intermetallic Sc3Hf in Imm2, no. 44 | r2SCAN meta-GGA | plasma frequency 2.80 eV | rms Fermi velocity 2.80 ×10⁵ m/s | resistivity times mean free path 18.1 ×10⁻¹⁶ Ω m² | lowest plasma frequency 2.39 eV | highest plasma frequency 3.04 eV | resistivity times mean free path along best axis 15.0 ×10⁻¹⁶ Ω m²